Computed values

Calculations on the aqueous cleavage of the Si-O bond of Si(CH2OH)(OH)2-OSiH3 (a cluster model of a low-k film or a silane's monolayer) by HF (3 further explicit waters, etchant at 1 mol/L, associative path) with LC-ωPBE-D3(BJ)/SMD//B3LYP-D4 (remark: this method missed its lab check) yield a relative Gibbs energy of the post-reaction complex (25 °C, separated reactants as zero) of 17.2 kJ mol⁻¹.
With r2SCAN with HSE06 band edges, we obtain for a lead substitutional on aluminum (Pb_Al) in α-AlF3 (remark: this method missed its lab check on levels) a zero-phonon line energy E_ZPL for capture of an electron by the defect with charge 0 of 5.41 eV, a dFC (electron capture, initial charge state 0) of 1.62 eV, a mean phonon energy ħω for electron capture at q = 0 of 73 meV, a classical CC-diagram barrier to nonradiative electron trapping by a defect of charge 0 of 2.23 eV and an emission bandwidth at 300 K for electron capture by a center of charge 0 of 0.86 eV.
With r²SCAN, we obtain for interstitial O in amorphous In-Zn oxide (In:Zn = 5:1) (at a site where it rests at charge 0 as a peroxide ion, with O bonded to Zn at 1.98 Å, Zn at 2.05 Å, In at 2.22 Å, and O bonded to Zn at 2.01 Å, In at 2.42 Å, In at 2.44 Å) (remark: a learned potential made the glass; not checked against measurements, and a related check on crystals missed; the RPA puts such levels lower in energy; one site in one model; includes a lasting rearrangement of the glass) a (2-/0) CTL below the CBM of 0.44 eV.
With LAK on r2SCAN geometries, we obtain for an H atom (neighbours Ga at 1.66 Å (which has 3 O), In at 2.17 Å (3 O), In at 2.34 Å (5 O); nearest O at 2.54 and 2.73 Å) at an O vacancy holding one H (charge 0; as H on metal; the missing O was bonded to 2 In, 1 Ga and 1 Zn; nearest metals Ga at 1.8 Å, In at 2.0 Å, In at 2.5 Å, Zn at 2.6 Å and In at 3.2 Å) in low-density amorphous structure of InGaZnO4 at 5.53 grams per cubic centimetre (remark: a learned potential made the glass; this form is never the stable one in HSE06) a s-like net spin within the atom's PAW radius of 0.023 electrons.
With ωB97X-D3(BJ), we obtain for the reactant-side complex along the gas-phase abstraction path from ScBr3 + SiCl3 to ScBr2 + SiBrCl3 (doublet state) a Sc–Br distance (bond broken in the reaction) of 2.47 Å, a Mayer bond order of the Sc–Br bond broken in the reaction of 0.90, a Si–Br separation for the bond created by the reaction of 3.12 Å and a MBO of the Si–Br bond that forms in the reaction of 0.20.
Calculations on an iridium interstitial (Ir_i) in corundum (Al2O3) (charge +2, spin 1/2, about Ci symmetry, nucleus: Ir with 6 O at 2.03 to 2.22 Å and 2 Al at 2.29 Å, part of the defect and with the most spin) with HSE (remark: transition-metal guests' couplings missed their lab check; much of the isotropic part may be the PAW potential's error; the PAW potential made test molecules' isotropic parts too large; the orbital term is left out, and may be large; the isotropic part lacks core polarization; in a test radical the isotropic part was over 25% off the all-electron value) yield a principal ¹⁹³Ir hyperfine coupling constant (smallest in magnitude) of 12.1 MHz, a principal ¹⁹³Ir hyperfine coupling constant (second largest in magnitude) of 15.7 MHz and a principal ¹⁹³Ir hyperfine coupling constant (largest in magnitude) of 68.0 MHz.
With r2SCAN-D4//ωB97X-D3(BJ), we obtain for the gas-phase ion-pair formation e⁻ + BMe3(OMe2) → BMe2(OMe2)⁺ + CH3⁻ + e⁻ (remark: not checked against measurements) a thermodynamic threshold (T = 0 K) of 8.32 eV.
With r²SCAN, we obtain for a Ga atom (bonded to 5 O; 3.50 Å from the defect) at an O vacancy (charge +2; the missing O was bonded to 1 In and 2 Ga; nearest metals Ga at 2.1 Å, Ga at 2.2 Å, In at 2.9 Å, In at 3.3 Å and Ga at 3.4 Å) in a-In-Ga-O (cation ratio In:Ga = 1:2) (remark: such values missed their lab check; a learned potential made the glass) a ⁷¹Ga quadrupolar coupling constant C_Q of 3.0 MHz and an EFG asymmetry parameter η of 0.73.
With rev-vdW-DF2, we obtain for the band of the Si-C stretch of CH2 bonded to C and Si (2 modes per cell) at the reacting site after the step N-H* + Si(nPr)Cl3 → N-Si(nPr)Cl2* + HCl on β-Si3N4(0001) with 6.0 NH2 and 6.0 NH per nm² (1.5 nm² cell) (remark: such values missed their lab check in r2SCAN+rVV10; the product may have lower forms) a harmonic band position averaged over modes with intensities as weights of 731 cm-1.
With HSE06 + transition-state theory with r2SCAN prefactors, we obtain for one H captured at an O vacancy in the amorphous phase of In2O3 (cells of 150 atoms) (site-averaged value) (remark: a learned potential made the glass; not checked against measurements; in r2SCAN it would probably ionise first at most sites) a log₁₀ Γ (Γ in s⁻¹), minimum-barrier H hop between metal sites, charge +1, T = 100 °C of -3.6, a log₁₀ Γ (Γ in s⁻¹), minimum-barrier H hop between metal sites, charge +1, T = 250 °C of 1.2 and a log₁₀ Γ (Γ in s⁻¹), minimum-barrier H hop between metal sites, charge +1, T = 400 °C of 3.8.
With HSE06 on r2SCAN+rVV10 geometries, we obtain for polar orthorhombic (Pca21) Hf0.5Zr0.5O2 with Gd on 12.5% of the cation sites and compensating vacancies on 3.12% of the O sites ((111) film at 0% biaxial strain, one quasi-random Hf14Zr14Gd4O62 cell, uniform polarization reversal with oxygen crossing the cation planes, through Pbcm) (remark: not checked against measurements) a ferroelectric switching barrier of 192.1 meV per formula unit.
Calculations on interstitial Rh in amorphous Ga2O3 (in charge state +2, EF = (E_VBM + E_CBM)/2, averaged over the most favourable site per cell) with r²SCAN (remark: not checked against measurements; a learned potential made the glass) yield a formation energy in the Rh-rich limit (bulk Rh reference) of 0.44 eV and a solution energy (atomic Rh reference) of -4.97 eV.
Calculations on the elementary step Ni(CH2CHCH2)2* → Ni(CH2CHCH2)* + CH2CHCH2* on NiSi(111) (Ni/Si termination) precovered with 2.6 N(CH3)2 per nm² (1.16 nm² surface supercell) with r2SCAN+rVV10//rev-vdW-DF2 (remark: the same calculation in rev-vdW-DF2 missed its lab check on clean surfaces' barriers; the layer rearranges into a higher form than its reference, and a lower one may exist; no saddle was found on the path; it binds differently on the clean surface) yield a change in energy of the proposed path's highest point on going from the clean to the covered surface, both measured from the gas of 1.41 eV.
With RPBE ΔSCF on r2SCAN+rVV10 geometries, we obtain for a Cl atom (bonded to Ti of the surface) of reacted WCl5 (split into Cl4W (on Si and Ti) and Cl (on Ti)) on bare C54-TiSi2(001) (coverage 0.64 per nm²) (remark: not checked against measurements; the thin slab distorts; the surface is metastable, as it has a lower form; other products may be lower) a BE(Cl 2p3/2) + Φ(adsorbate-free surface) − BE(Cl 2p3/2, Cl bonded to H in HCl gas) of -5.64 eV.
Calculations on substitutional tungsten (W_C) in cubic diamond (C) (q = -1, 1 unpaired spin) with r2SCAN + T-matrix (remark: not checked against measurements; leaves out scattering by the defect's spin or reorientation; rough, as its electronic state depends on the k-points; the force constants are rough) yield a ν_res, lowest resonant scattering frequency of phonons, sharp or broad, from phase shifts of 4.0 THz.
Calculations on gaseous TiH(vinyl)3 (name: hydridotrivinyltitanium) with PBE0-D3(BJ)//ωB97X-D3(BJ) (remark: not checked against measurements) yield a vertical ionization potential of 9.01 eV, an adiabatic ionisation energy to the rearranged cation of 5.58 eV, an adiabatic electron affinity (AEA) for forming the rearranged anion of 1.02 eV and an anion vertical detachment energy (after anion rearrangement) of 1.65 eV.
Calculations on isolated Ga atom on substrate-free 1H-MoTe2 single layer with a through-thickness Te divacancy, one Te atom missing from each face at the same lateral site with RPBE on r2SCAN+rVV10 geometries (remark: not checked against measurements; a trap on the path costs more to leave; leaving the opening costs more) yield an out-of-plane migration barrier through the layer from the landing site of 0.53 eV.
Calculations on the gas-phase dissociation Hf(NH2)2(NMe2)2⁺ → Hf(NH2)2(NMe2) + NMe2⁺ (rearranged) with ωB97M-V//ωB97X-D3(BJ) (remark: not checked against measurements) yield a 0 K dissociation energy of 2.75 eV.
With PBE0-D3(BJ)//ωB97X-D3(BJ), we obtain for the reactant complex of the gas-phase protolysis BCl2NH2 + NH3 → BCl(NH2)2 + HCl (singlet) (remark: not checked against measurements) a 298 K enthalpy referenced to the isolated reactants of -39.7 kJ mol⁻¹.
Calculations on a Si dangling bond (backed by two C and one O) near the interface of SiO2 on 3C-SiC(001) (0.8 Å into the 3C-SiC from interface 1, total charge +1, reaction: Si-H + H on an anion → bare Si + H2) with HISS (remark: one path at one site in one model; a higher saddle may be missing; the same calculation in HSE06 missed its lab check) yield a forward energy barrier of 1.38 eV and a back-reaction barrier, Eb,rev of 1.00 eV.
With r2SCAN+rVV10, we obtain for the reaction Ag* + Cl* + Hhfac(g) → Ag vacancy + Ag(hfac)(g) + HCl(g) at a top Ag atom (originally bonded to 4 Cl) on AgCl(100) (surface unit cell of 1.81 nm²) (remark: this method missed its lab check on which materials etch; the whole slab distorted, so it may not be the real surface) an overall reaction energy per atom removed of 3.38 eV.
Calculations on one HF molecule in CH2-bridged OSG (SiCOH) with CH2 at 25% of the bridging sites (modeled as Si32C16O48H32) (at one cell's bottleneck, in a ring of 11 Si, 5 C and 6 O atoms, centred 1.52 Å from the nearest atom of the undisturbed glass, closest contact F to H 2.17 Å) with r2SCAN+rVV10 (remark: the glass is a bond-switching model) yield a hop distance over the barrier of 1.5 Å, a Δr_max of the glass atoms (initial to final state of the jump) of 0.8 Å, an activation energy for that single hop out of the shallower well (coarser computational settings) of 0.16 eV and a single-jump Ea from the more stable side (coarser settings) of 0.29 eV.
Calculations on CH3 on Si-terminated tetragonal MoSi2(112) in the presence of preadsorbed fluorine (16.9 × 10¹⁴ atoms/cm²) (1.24 nm² surface supercell) with optB88-vdW//rev-vdW-DF2 (remark: the same calculation in rev-vdW-DF2 missed its lab check on clean surfaces; the surface itself rearranges; the layer rearranges into a higher form than its reference, and a lower one may exist; the layer has a lower arrangement that the search missed; may include a further rebuilding of the surface) yield an energy of adsorption (negative = exothermic) of -1.88 eV and an adsorption energy difference from the bare surface (positive if weaker) of 0.94 eV.
Calculations on rock salt AlN with Be on 8.33% of the cation sites and Si on 8.33% of the cation sites (stress-free, one quasi-random Al40Be4Si4N48 cell) with GGA-PBEsol (remark: the same calculation in r2SCAN+rVV10 missed its lab check) yield a total energy relative to the wurtzite structure of 270.0 meV per formula unit.
Calculations on W on Hf's site next to interstitial H in monoclinic HfO2 (P21/c) (charge -1, spin 1, about C1 symmetry, nucleus: Hf with 7 O at 2.03 to 2.27 Å, 3.3 Å from the atom with the most spin) with PBEsol on HSE06 geometries yield a net spin within the atom's Voronoi cell of 0.008 electrons.
Calculations on C on O's site next to Si on Hf's site in HfZrO4 (Pc) (polar orthorhombic phase, Hf and Zr in alternate (001) planes, charge +1, spin 1/2, on the O site with 2 Hf and 1 Zr at a mean 2.11 Å, about C1 symmetry, nucleus: O with 2 Zr at 2.02 to 2.16 Å and 1 Hf at 2.08 Å, 2.78 Å from the atom with the most spin) with DD-PBE0 on HSE06 geometries yield a ¹⁷O Fermi contact term of -8.74 MHz, an A_dip(¹⁷O) (A∥ = A_iso + 2A_dip) of -3.68 MHz, an oxygen-17 quadrupole coupling constant (QCC) of 1.51 MHz and a net spin within the atom's Voronoi cell of 0.024 electrons.
With HSE06+rVV10 on r2SCAN+rVV10 geometries, we obtain for one Cd adatom on free-standing monolayer h-BN with a four-atom hole (one N and its three neighbours) whose 6 rim atoms are replaced by O (adatom binding site, substrate supercell of 68 atoms) a top filled electronic level, measured from the vacuum level on the side where the atom sits of -5.08 eV and an E_LUMO − E_vac (atom side) of -1.23 eV.
Calculations on the reaction Zr(CH3)2* + H* → Zr(CH3)* + CH4* on Al-terminated D023-ZrAl3(110) with rev-vdW-DF2 (remark: the saddle is only one stage's, and another may be higher; DFT didn't follow the whole path) yield a transition-state Zr–C bond length for the bond being broken of 2.37 Å, a C-H bond length in the transition state (forming bond) of 1.59 Å, an absolute value of the transition-state imaginary frequency, frozen slab of 1019 cm-1, a Bader charge on the adsorbate in the transition state (net) of -0.26 e and a ΔZPE‡ (forward) of -0.02 eV.
With HSE06 on r2SCAN geometries, we obtain for an O atom (bonded to 3 In and 1 Zn; 3.93 Å from the defect) at interstitial H (charge -1; as a hydroxyl; nearest metals Ga at 2.6 Å, In at 2.7 Å, In at 2.7 Å, Zn at 2.8 Å and Zn at 2.8 Å) in amorphous In-Ga-Zn-O (In:Ga:Zn = 3:1:2) (remark: such values missed their lab check; a learned potential made the glass; metals trap two of the electrons, and in HSE06 such forms are almost never as stable as charge +1; includes a lasting rearrangement of the glass) a nuclear quadrupole coupling constant C_Q of ¹⁷O of -1.73 MHz.
With optB88-vdW//rev-vdW-DF2, we obtain for the surface reaction CH3C(CH2)(CH3)NH2_ads → CH3C(CH)(CH3)NH2_ads + H_ads on single-crystal Co(0001) (remark: not checked against measurements) a ΔE of reaction with adsorbates at infinite separation of -0.20 eV.
Calculations on the electron-impact fragmentation of Co(CO)2(NO)(PH3) gas into the positive ion Co(CO)2(PH3)⁺ and the negative ion NO⁻ with CCSD(T)//ωB97X-D3(BJ) (remark: not checked against measurements; some of this molecule's thresholds have a large triples correction) yield a thermodynamic threshold (T = 0 K) of 8.93 eV.
With r2SCAN on HSE06 geometries, we obtain for Ni on Mg's site in MgO (Fm-3m) (charge 0, spin 1, about Oh symmetry) a total magnesium spin population of 0.01 electrons, a total nickel spin population of 1.66 electrons and a total oxygen spin population of 0.33 electrons.